Calculations on the band of the rock of SiH3 bonded to O (2 modes per cell) at the reacting site before the step O-H* + O-SiH3* → (O)2SiH2* + H2 (earlier: SiH3(NiPr2) binds at O-H and loses NiPr2 as HNiPr2) on amorphous SiO2 with 4.1 OH per nm² (1.5 nm² cell) with r2SCAN+rVV10 (remark: such values missed their lab check in r2SCAN+rVV10; one small patch, and a learned potential made the glass; less sure, as it couples to atoms that were held) yield a harmonic vibrational frequency of the band's lowest mode of 728 cm⁻¹, a harmonic wavenumber of the highest mode in the band of 747 cm⁻¹, a harmonic wavenumber for polarization perpendicular to the surface of 735 cm⁻¹ and a harmonic frequency for in-plane polarization of 742 cm⁻¹. With r2SCAN+rVV10, we obtain for the band of the rock of SiH3 bonded to Si (mixed with the rock of SiH2 bonded to two Si; 2 modes per cell) at the reacting site before the step Si2H5* → SiH* + SiH4(g) (at two bonded surface atoms (Si-Si2H5 and Si-H)) on Si(110) surface with all other sites capped by H (1.3 nm² cell) a harmonic vibrational frequency of the band's lowest mode of 502 cm⁻¹, a harmonic wavenumber of the highest mode in the band of 519 cm⁻¹, a harmonic wavenumber for polarization perpendicular to the surface of 502 cm⁻¹ and a harmonic frequency for in-plane polarization of 514 cm⁻¹.